Calculated properties

DFT (LDA) predicts that NbSi (space group Pnma) has a volume of 14.9 Å³ per atom.
DFT-PBEsol gives Lu3S2 (space group No. 166) a volume of 21.2 Å³ per atom.
PET-MAD-S 1.6 (machine-learned potential) predicts that KRb3F8 (space group No. 71) has a highest zone-centre vibration of the computed cell of 459.9 cm⁻¹.
r2SCAN+D3(BJ)+SOC gives Na4RaP2 (space group No. 166) a formation energy of -0.66 eV per atom.